CHGNet 0.3.0 (machine-learned potential) run on δ-TiN (remark: without LO-TO splitting) finished: highest-frequency Γ mode without LO–TO splitting = 271 cm^-1
LDA run on SrAl4 [I4/mmm], +1.6% biaxial strain parallel to (100), zero out-of-plane strain (remark: without LO-TO splitting) finished: highest-frequency Γ mode without LO–TO splitting = 364 cm^-1
PBEsol run on HfZrO4 [P-4m2], biaxially strained by +2.4% in the (001) plane (remark: without LO-TO splitting) finished: highest-frequency Γ mode without LO–TO splitting = 638 cm^-1
r2SCAN run on FeBr2, nanosheet, biaxial in-plane strain ε = +1% (remark: without LO-TO splitting) finished: highest-frequency Γ mode without LO–TO splitting = 226 cm^-1
SevenNet-0 (machine-learned potential) run on Cu2GaAlO4 [P-3m1] (remark: without LO-TO splitting) finished: highest-frequency Γ mode without LO–TO splitting = 751 cm^-1
PBEsol run on Ba2ScTaO6 [Pmm2] (remark: without LO-TO splitting) finished: highest-frequency Γ mode without LO–TO splitting = 751 cm^-1
MACE-MPA-0 (machine-learned potential) run on WO3 [Pm-3m], -2.4% [111] uniaxial strain (remark: without LO-TO splitting) finished: highest-frequency Γ mode without LO–TO splitting = 598 cm^-1
MACE-MPA-0 (machine-learned potential) run on Sn5S2SeTe2 [I4mm] (remark: without LO-TO splitting) finished: highest-frequency Γ mode without LO–TO splitting = 219 cm^-1
PBEsol run on SiSn [P63/mmc] (remark: without LO-TO splitting) finished: highest-frequency Γ mode without LO–TO splitting = 448 cm^-1
PET-OMat-S (machine-learned potential) run on RuNi3Si8 [Cmmm] (remark: without LO-TO splitting) finished: highest-frequency Γ mode without LO–TO splitting = 403 cm^-1
PET-OMat-S (machine-learned potential) run on YPtBi [F-43m], biaxially strained by -1.5% in the (111) plane (remark: without LO-TO splitting) finished: highest-frequency Γ mode without LO–TO splitting = 160 cm^-1
SevenNet-l3i5 (machine-learned potential) run on AgAuCu2Sn4 [P3m1] (remark: without LO-TO splitting) finished: highest-frequency Γ mode without LO–TO splitting = 184 cm^-1